Q: What does RPBE-D3//r2SCAN+rVV10 give for MoCl5 adsorbed on fluorinated anatase TiO2(101), with 5.2 terminal F and 5.2 bridging F per nm² (coverage 0.86 per nm², intact) (remark: not checked against measurements; the gap nearly closes, so it's sensitive to the cell and method)?
A: The adsorption energy (negative if bound) is -0.56 eV.

Q: What does rev-vdW-DF2 give for NH3 adsorbed on Mo(110) precovered with 3.6 PF3 per nm² (1.12 nm² cell) (remark: this method missed its lab check on clean surfaces)?
A: The adsorption energy E_ads (negative = bound) is -1.46 eV and the change in adsorbate binding energy from the clean surface (positive = weakened, negative = strengthened) is -0.35 eV.

Task: estimate the rev-vdW-DF2//r2SCAN+rVV10 result for NF3 on an a-HfO2 slab with a surface density of 6.7 F per nm² (coverage 0.84 × 10¹⁴ cm⁻², molecular state) (remark: not checked against measurements; one small patch, and a learned potential made the glass; the surface is metastable, as it has a lower form; at best metastable, as a reacted form is lower in r2SCAN+rVV10).
Answer: adsorption energy (negative if bound) -0.35 eV

Task: estimate the RPBE//rev-vdW-DF2 result for SiClI3/CoSi2(110) with mixed Co/Si termination (remark: the same calculation in rev-vdW-DF2 missed its lab check).
Answer: adsorption energy E_ads (negative = bound) 0.17 eV and formation energy referenced to gas-phase HCl, SiH4, HI and H2 -2.23 eV

Q: What does r2SCAN+rVV10//rev-vdW-DF2 give for H2 on Al/Sc-terminated Al3Sc(111) with 6.0 preadsorbed I atoms/nm² (slab cell with a surface area of 1.16 nm²) (remark: the same calculation in rev-vdW-DF2 missed its lab check on clean surfaces)?
A: The adsorption energy E_ads (negative = bound) is -0.04 eV.

Q: What does rev-vdW-DF2//r2SCAN+rVV10 give for OH on AlN(10-10) with each top-layer Al capped by one F and each top-layer N by one H (coverage 1.08 × 10¹⁴ cm⁻², molecular state) (remark: not checked against measurements; a bond of the surface opens)?
A: The adsorption energy (negative if bound) is -0.88 eV.

Q: What does HSE06-D3//r2SCAN+rVV10 give for WF6 adsorbed on Ge(110), with one H on each top Ge atom (coverage 0.74 per nm², intact) (remark: not checked against measurements; the gap nearly closes, so it's sensitive to the cell and method)?
A: The adsorption energy (negative if bound) is -0.27 eV.

Task: estimate the HSE06-D3//r2SCAN+rVV10 result for Ti(NMe2)4 adsorbed on bare hexagonal La2O3(0001) (coverage 0.83 × 10¹⁴ cm⁻², molecular state) (remark: not checked against measurements).
Answer: adsorption energy (negative if bound) -2.45 eV

Q: What does rev-vdW-DF2 give for Rh(C2H4)2(acac) adsorbed on Rh(111) precovered with 7.6 CO per nm² (1.57 nm² cell, acac: acetylacetonate) (remark: this method missed its lab check on clean surfaces)?
A: The adsorption energy E_ads (negative = bound) is -1.78 eV.

Q: What does RPBE//rev-vdW-DF2 give for H2 adsorption on the Ru/Si-terminated CsCl-type RuSi(110) surface bearing 15.4 F per nm² (slab cell with a surface area of 0.97 nm²) (remark: the same calculation in rev-vdW-DF2 missed its lab check on clean surfaces; the surface itself rearranges; the layer rearranges into a lower form than its reference; an adsorbed state may be short-lived; the layer has a lower arrangement that the search missed; the search may have missed a lower arrangement of the layer; may include a further rebuilding of the surface; the layer is metastable)?
A: The adsorption energy E_ads (negative = bound) is 0.95 eV and the change in adsorbate binding energy from the clean surface (positive = weakened, negative = strengthened) is 1.08 eV.

Q: What does optB88-vdW//rev-vdW-DF2 give for CH2CHCH2-precovered Ru(0001) (2.9 CH2CHCH2 per nm²) with adsorbed NH3 (slab cell with a surface area of 1.02 nm²) (remark: the same calculation in rev-vdW-DF2 missed its lab check on clean surfaces)?
A: The adsorption energy E_ads (negative = bound) is -0.71 eV and the change in adsorbate binding energy from the clean surface (positive = weakened, negative = strengthened) is 0.45 eV.

Q: What does RPBE-D3//r2SCAN+rVV10 give for SiH3(NEt2) adsorbed on bare monoclinic ZrO2(-111) (coverage 0.75 per nm², intact) (remark: not checked against measurements)?
A: The adsorption energy (negative if bound) is -1.31 eV.

Task: estimate the r2SCAN+rVV10//rev-vdW-DF2 result for TiI4 adsorbed on Al-terminated γ-TiAl(110) precovered with 3.7 CH3CH(CH2)CH3 per nm² (slab cell with a surface area of 1.37 nm²) (remark: the same calculation in rev-vdW-DF2 missed its lab check on clean surfaces; the surface itself rearranges; the energy of spin polarization is rev-vdW-DF2's; an adsorbed state may be short-lived; may include a further rebuilding of the surface; the slab's lower magnetic state isn't used).
Answer: adsorption energy E_ads (negative = bound) -0.83 eV

Task: estimate the HSE06-D3//r2SCAN+rVV10 result for B2H6 adsorbed on bare GaAs(110) (coverage 0.74 per nm², intact) (remark: the same calculation in r2SCAN+rVV10 missed its lab check).
Answer: adsorption energy (negative if bound) -0.42 eV

Q: What does r2SCAN+rVV10//rev-vdW-DF2 give for CH3 adsorbed on Si-terminated tetragonal MoSi2(112) precovered with 16.9 F per nm² (1.24 nm² cell) (remark: the same calculation in rev-vdW-DF2 missed its lab check on clean surfaces; the surface itself rearranges; the layer rearranges into a higher form than its reference, and a lower one may exist; the layer has a lower arrangement that the search missed; may include a further rebuilding of the surface)?
A: The adsorption energy E_ads (negative = bound) is -1.84 eV and the change in adsorbate binding energy from the clean surface (positive = weakened, negative = strengthened) is 0.96 eV.

Task: estimate the r2SCAN+rVV10//rev-vdW-DF2 result for Ru(chd)(CO)3 adsorbed on Al-terminated RuAl(100) precovered with 1.9 CH3CH(CH2)CH3 per nm² (1.61 nm² cell, chd: 1,3-cyclohexadiene) (remark: the same calculation in rev-vdW-DF2 missed its lab check on clean surfaces).
Answer: adsorption energy E_ads (negative = bound) -1.43 eV and change in adsorbate binding energy from the clean surface (positive = weakened, negative = strengthened) -0.25 eV

Task: estimate the RPBE-D3//r2SCAN+rVV10 result for Ta(NtBu)(NEt2)3 adsorbed on a free monolayer of WS2 (coverage 0.72 × 10¹⁴ cm⁻², molecular state) (remark: not checked against measurements).
Answer: adsorption energy (negative if bound) -1.18 eV

Task: estimate the ωB97M-V//r2SCAN+rVV10 result for adsorption structure of BF3 on bare, non-hydroxylated β-Si3N4(0001) (coverage 0.67 × 10¹⁴ cm⁻², molecular state) (remark: not checked against measurements; the surface is metastable, as it has a lower form; at best metastable, as a reacted form is lower in r2SCAN+rVV10).
Answer: adsorption energy (negative if bound) -0.43 eV

Task: estimate the RPBE//rev-vdW-DF2 result for Ti(N(CH3)2)2Cl2 adsorbed on Si-terminated C54-TiSi2(111) precovered with 13.9 H per nm² (slab cell with a surface area of 1.36 nm²) (remark: the same calculation in rev-vdW-DF2 missed its lab check on clean surfaces; the surface itself rearranges; may include a further rebuilding of the surface).
Answer: adsorption energy E_ads (negative = bound) 0.43 eV

Task: estimate the RPBE-D3//r2SCAN+rVV10 result for SiH2Cl2 adsorbed on fluorinated α-Al2O3(1-102) with 8.2 terminal F and 8.2 bridging F per nm² (coverage 0.82 × 10¹⁴ cm⁻², molecular state) (remark: not checked against measurements; the surface is metastable, as it has a lower form).
Answer: adsorption energy (negative if bound) -0.26 eV

Q: What does optB88-vdW//rev-vdW-DF2 give for atomic Cl adsorbed on Si-terminated IrSi(011) (axes b < a < c) precovered with 5.1 F per nm² (1.57 nm² cell) (remark: the same calculation in rev-vdW-DF2 missed its lab check on clean surfaces)?
A: The adsorption energy E_ads (negative = bound) is -2.83 eV and the change in adsorbate binding energy from the clean surface (positive = weakened, negative = strengthened) is 0.77 eV.

Q: What does r2SCAN+rVV10//rev-vdW-DF2 give for AlF2I* on Al-terminated NiAl(100) (remark: the same calculation in rev-vdW-DF2 missed its lab check)?
A: The adsorption energy E_ads (negative = bound) is -3.16 eV and the reaction energy to form it from solid aluminum and gaseous HF, HI and H2 is -6.63 eV.

Q: What does rev-vdW-DF2 give for SiH3Cl adsorbed on Si-terminated PtSi(011) (axes b < a < c) precovered with 5.1 F per nm² (slab cell with a surface area of 1.58 nm²) (remark: this method missed its lab check on clean surfaces)?
A: The adsorption energy E_ads (negative = bound) is -0.34 eV and the change in adsorbate binding energy from the clean surface (positive = weakened, negative = strengthened) is -0.02 eV.

Task: estimate the rev-vdW-DF2//r2SCAN+rVV10 result for Cl2 adsorption on clean Ia-3 In2O3(111) (coverage 0.56 × 10¹⁴ cm⁻², molecular state) (remark: not checked against measurements; at best metastable, as a reacted form is lower in r2SCAN+rVV10).
Answer: adsorption energy (negative if bound) -0.55 eV

Q: What does r2SCAN+rVV10//rev-vdW-DF2 give for AlH3(N(CH3)3) adsorbed on Al-terminated Al3Ta(110) precovered with 5.7 I per nm² (1.4 nm² cell) (remark: the same calculation in rev-vdW-DF2 missed its lab check on clean surfaces; the layer rearranges into a higher form than its reference, and a lower one may exist; an adsorbed state may be short-lived)?
A: The adsorption energy E_ads (negative = bound) is -1.77 eV.

Task: estimate the rev-vdW-DF2 result for Si2Cl6(ads) on clean Pt(111) (coverage 0.94 × 10¹⁴ cm⁻², molecular state) (remark: the same calculation in r2SCAN+rVV10 missed its lab check; at best metastable, as a reacted form is lower in r2SCAN+rVV10).
Answer: adsorption energy (negative if bound) -0.67 eV

Task: estimate the r2SCAN+rVV10 result for NH2 adsorbed on Cu(100), with half a layer of Cl in fourfold hollows (c(2×2)) (coverage 0.99 per nm², intact) (remark: not checked against measurements; a bond of the surface opens).
Answer: adsorption energy (negative if bound) -1.12 eV

Q: What does optB88-vdW//rev-vdW-DF2 give for Ir(C5HF6O2)(CO)2 adsorbed on Ir(100) (hfac: hexafluoroacetylacetonate) (remark: the same calculation in rev-vdW-DF2 missed its lab check)?
A: The adsorption energy E_ads (negative = bound) is -3.48 eV and the formation energy relative to Ir(s), CH4(g), H2O(g), HF(g) and H2(g) is 10.13 eV.

Q: What does optB88-vdW//rev-vdW-DF2 give for Cl* on P-precovered, Al/Co-terminated CoAl(110) (5.5 P/nm²) (slab cell with a surface area of 0.91 nm²) (remark: the same calculation in rev-vdW-DF2 missed its lab check on clean surfaces)?
A: The adsorption energy E_ads (negative = bound) is -2.80 eV and the change in adsorbate binding energy from the clean surface (positive = weakened, negative = strengthened) is 0.95 eV.

Task: estimate the r2SCAN+rVV10//rev-vdW-DF2 result for RhCl3 adsorbed on Si-terminated MnP-type RhSi(011) (axes b < a < c) precovered with 7.6 CH3 per nm² (1.58 nm² cell) (remark: the same calculation in rev-vdW-DF2 missed its lab check on clean surfaces; the layer rearranges into a higher form than its reference, and a lower one may exist; the search may have missed a lower arrangement of the layer).
Answer: adsorption energy E_ads (negative = bound) -2.67 eV

Q: What does r2SCAN+rVV10//rev-vdW-DF2 give for C2H6 adsorbed on Al/Cu-terminated η2-CuAl(001) (axes b < c < a) (remark: the same calculation in rev-vdW-DF2 missed its lab check)?
A: The adsorption energy E_ads (negative = bound) is -0.24 eV and the formation energy with CH4(g) and H2(g) as reference states is 0.56 eV.

Task: estimate the rev-vdW-DF2 result for CH4 on a ScSi(010) surface terminated by both Sc and Si atoms (indexed with c < a < b) (remark: this method missed its lab check).
Answer: adsorption energy E_ads (negative = bound) -0.26 eV